Calculated properties

According to r2SCAN meta-GGA, TiCu2Ga3 in Cmmm has an average interband ε₂ between 800 and 2500 nm of 23.
At the r2SCAN meta-GGA level, the tantalum niobium selenide TaNbSe3 in P21/m shows an average interband ε₂ between 800 and 2500 nm of 16.
According to r2SCAN meta-GGA, the Y-Hf-Pd compound YHf2Pd9 in P4/mmm has an average interband ε₂ between 800 and 2500 nm of 5.0.
At the r2SCAN meta-GGA level, YZr2NiCu2Al3 in Amm2 shows an average interband ε₂ between 800 and 2500 nm of 35.
According to r²SCAN+rVV10, the hafnium tin telluride Hf4SnTe5 in C2/m has an average interband ε₂ between 800 and 2500 nm of 12.
At the r2SCAN meta-GGA level, the Ta-W-Mo compound TaW4Mo3 in Pmmm shows an average interband ε₂ between 800 and 2500 nm of 30.
At the r2SCAN meta-GGA level, La3NiAl5 in P-62m shows an average interband ε₂ between 800 and 2500 nm of 32.
According to r2SCAN meta-GGA, the Sc-Au-Zn compound Sc5AuZn4 in P4/mmm has an average interband ε₂ between 800 and 2500 nm of 18.
At the r2SCAN meta-GGA level, the Ni-Ta-In compound Ni2TaIn in P4/mmm shows an average interband ε₂ between 800 and 2500 nm of 21.
At the r2SCAN meta-GGA level, YNi4In in Cmmm shows an average interband ε₂ between 800 and 2500 nm of 43.
According to r2SCAN meta-GGA, the calcium magnesium germanide CaMg4Ge2 in P42/mnm has an average interband ε₂ between 800 and 2500 nm of 23.
At the r2SCAN meta-GGA level, the Mg-Au-Ga compound MgAu5Ga in P4/mmm shows an average interband ε₂ between 800 and 2500 nm of 27.
At the r2SCAN meta-GGA level, the V-Co-Pt compound V3Co3Pt2 in Pmmm shows an average interband ε₂ between 800 and 2500 nm of 50.
At the r2SCAN meta-GGA level, the scandium selenide Sc8Se in P-62m shows an average interband ε₂ between 800 and 2500 nm of 20.
According to r2SCAN meta-GGA, the titanium zinc carbide Ti3ZnC in Cmcm has an average interband ε₂ between 800 and 2500 nm of 29.
At the r2SCAN meta-GGA level, MgAu4In in Cmmm shows an average interband ε₂ between 800 and 2500 nm of 32.
According to r2SCAN meta-GGA, the niobium vanadium boride NbV2B in Cmcm has an average interband ε₂ between 800 and 2500 nm of 45.
According to r2SCAN meta-GGA, the hafnium thallium indium carbide Hf4TlInC2 in P-6m2 has an average interband ε₂ between 800 and 2500 nm of 21.
At the r2SCAN meta-GGA level, the La-Ga compound LaGa in Pm-3m shows an average interband ε₂ between 800 and 2500 nm of 38.
According to r2SCAN meta-GGA, the Re-Ir compound ReIr in P-6m2 has an average interband ε₂ between 800 and 2500 nm of 20.
According to r2SCAN meta-GGA, the Cu-Au-Zn compound Cu2Au8Zn3 in Cmmm has an average interband ε₂ between 800 and 2500 nm of 39.
At the r2SCAN meta-GGA level, the vanadium tungsten germanide V6W5Ge in Immm shows an average interband ε₂ between 800 and 2500 nm of 57.
According to r2SCAN meta-GGA, Cu4Au3Ge in P4/mmm has an average interband ε₂ between 800 and 2500 nm of 53.
According to r2SCAN meta-GGA, the Ni-Ru compound Ni5Ru in Cmmm has an average interband ε₂ between 800 and 2500 nm of 59.